Within DFT (r2SCAN), IrNiZr2 (Amm2) is found to have a calculated band gap with spin-orbit coupling of 0.00 eV.
Within r2SCAN+rVV10, C20H14Cl2N2 (P-1) is found to have an electrons per atom (filled shells, Cl 3p) of 5.1 and a band centre from the valence band top (filled shells, Cl 3p) of -3.18 eV.
Within DFT (r2SCAN), TaVMo14 (Cmmm) is found to have an electrons per atom (filled shells, Ta 5d) of 3.9, a band centre from the Fermi level (filled shells, Ta 5d) of -2.62 eV, an electrons per atom (filled shells, V 3d) of 3.8, a band centre from the Fermi level (filled shells, V 3d) of -1.85 eV, an electrons per atom (filled shells, Mo 4d) of 5.2 and a band centre from the Fermi level (filled shells, Mo 4d) of -2.82 eV.
Within r2SCAN+U, CuMn2O24P6V3 (P1) is found to have an electron density of states mass of 15 m_e, an effective density of conduction states at 300 K of 1.5e+21 per cm³, a distance to the next conduction band of its spin of 0.01 eV, a hole mass of 35 m_e, a hole density of states mass of 13 m_e and an effective density of valence states at 300 K of 1.1e+21 per cm³.
CaCu2Ge2Sr (P-3m1) was studied in DFT (r2SCAN), where its reflectance (450 nm) equals 54 %, its reflectance (550 nm) equals 65 %, its reflectance (633 nm) equals 57 % and its reflectance (650 nm) equals 55 %.
Within DFT (r2SCAN), Al2CoFeIr2V2 (P-4m2) is found to have a field gradient Vzz (V) of 0.59 ×10²¹ V/m², a field gradient's asymmetry (V) of 0.10, a quadrupole coupling size (V) of 0.740 MHz, a highest NQR line (V) of 0.158 MHz, a field gradient Vzz (Fe) of -2.00 ×10²¹ V/m² and a field gradient's asymmetry (Fe) of 0.00.
Within DFT (r2SCAN), CaZn (Cmcm) is found to have an elastic constant (C44) of 15.9 GPa, an elastic constant (C55) of 28.0 GPa and an elastic constant (C66) of 19.2 GPa.
Within DFT (r2SCAN), V8Al (I4/mmm) is found to have a bulk modulus of 140 GPa.
Within DFT (r2SCAN), O13Si3SrY4 (P6_3) is found to have a r2SCAN gap without the coupling of 5.45 eV.
NaHg2 (P6/mmm) was studied in DFT (r2SCAN), where its permittivity at 633 nm (ε1) equals -3.5 and its permittivity at 633 nm (ε2) equals 15.
Be3LuNi2 (P6/mmm) was studied in DFT (r2SCAN), where its reflectance (450 nm) equals 47 %, its reflectance (550 nm) equals 54 %, its reflectance (633 nm) equals 58 % and its reflectance (650 nm) equals 60 %.
Within DFT (r2SCAN), Cu2InSn2 (C2/c) is found to have a permittivity at 633 nm (ε1) of -32 and a permittivity at 633 nm (ε2) of 29.
Within DFT (r2SCAN), P2V3 (Pnma) is found to have a nearest neighbours (V–P) of 2.33 Å.
Within DFT (r2SCAN), Co2Hf3Rh (P4/mmm) is found to have a wavelength (dip in reflectance) of 600 nm and a reflectance (dip in reflectance) of 41 %.
Within r2SCAN+rVV10, Ho5Sb3 (P6_3/mcm) is found to have a resistivity times mean free path along worst axis of 32.4 ×10⁻¹⁶ Ω m² and a spin polarisation of current of 12 %.
Within DFT (r2SCAN), Pd6ScZn (P4/mmm) is found to have a mean Bader basin volume (Sc) of 9.7 Å³, a mean Bader basin volume (Pd) of 16.6 Å³ and a mean Bader basin volume (Zn) of 11.5 Å³.